Ca2VO3 (Immm) by PBEsol+DMFT => max. long-lived d moment (PM state) 2.929 μ_B, instantaneous d-shell moment (maximum over sites) 3.000 μ_B
Fe5PtPdNi3(010) slab (No. 38), 3.6 Å thin film by PBEsol+DMFT => max. long-lived d moment (PM state) 2.805 μ_B, instantaneous d-shell moment (maximum over sites) 2.931 μ_B
K2AgVCl6 (P-3m1), (10-10) surface, 11.9 Å film by PBEsol+DMFT => max. long-lived d moment (PM state) 2.029 μ_B, instantaneous d-shell moment (maximum over sites) 2.244 μ_B
ZnFePO5 (No. 2), neutral V_O (site 4 of 5), supercell of 32 atoms by PBEsol+DMFT => max. long-lived d moment (PM state) 4.722 μ_B, instantaneous d-shell moment (maximum over sites) 4.748 μ_B
MoFeIr6 (P4/mmm) by PBEsol+DMFT (remark: not the ground state) => max. long-lived d moment (PM state) 2.193 μ_B, instantaneous d-shell moment (maximum over sites) 2.585 μ_B
TiHf2NbO8 (No. 25) by PBEsol+DMFT => max. long-lived d moment (PM state) 0.090 μ_B, instantaneous d-shell moment (maximum over sites) 1.435 μ_B
MnCoGa (I4mm), (100) surface, 4.4 Å film by PBEsol+DMFT => max. long-lived d moment (PM state) 3.800 μ_B, instantaneous d-shell moment (maximum over sites) 3.895 μ_B
CrBr2(001) slab (No. 136), 7.5 Å thin film by PBEsol+DMFT => max. long-lived d moment (PM state) 3.997 μ_B, instantaneous d-shell moment (maximum over sites) 4.056 μ_B
CrAl2(001) slab (No. 141), 5.8 Å thin film by PBEsol+DMFT => max. long-lived d moment (PM state) 3.565 μ_B, instantaneous d-shell moment (maximum over sites) 3.777 μ_B
TiFeAs (No. 189) by PBEsol+DMFT => max. long-lived d moment (PM state) 0.514 μ_B, instantaneous d-shell moment (maximum over sites) 1.792 μ_B, quasiparticle mass enhancement factor m*/m_b 1.525
Hf3TiSe8 (No. 164), P_Se (site 3 of 4), on 1 of 24 sublattice sites by PBEsol+DMFT => max. long-lived d moment (PM state) 0.000 μ_B, instantaneous d-shell moment (maximum over sites) 1.464 μ_B
Fe2NiGa (No. 123), Pt_Ni, 25% Pt doping by PBEsol+DMFT => max. long-lived d moment (PM state) 1.950 μ_B, instantaneous d-shell moment (maximum over sites) 2.406 μ_B